formula, space group, case, functional, result
La4Zn4Ge2InSn, #44, -, HSE12s, calculated electronic band gap 0.0 eV
BaSr5SSe3Te2, Cm, -1.6% uniaxial strain along [100], HSE06, longest Ba–X distance (X = first-shell neighbor) 3.339 Å; mean ε_trans 0.288 %
Zn3GaAl, P63mc, -, r²SCAN, calculated electronic band gap 0.0 eV
Pb6STe5, #164, -, HISS+SOC, calculated electronic band gap 0.2 eV
ordered Mg0.5Zn0.25Cd0.25Te, #6, "(001) biaxial strain, ε = -1.2%", AM05, E(ε) − E(0) 1.742 meV atom⁻¹; average in-plane stress (σxx + σyy)/2 (tensile > 0) -0.686 GPa
TiAgZnGa, #47, -, PBEsol, calculated electronic band gap 0.0 eV
Ca2BN2H, #166, -, PBEsol, modulus of rigidity (Hill average) 18.20 GPa; VRH Young's modulus 48.70 GPa; C11 91.50 GPa; C12 52.83 GPa; C13 28.45 GPa
ordered In0.2Ga0.2Al0.6As, #44, -, r²SCAN, static k value 12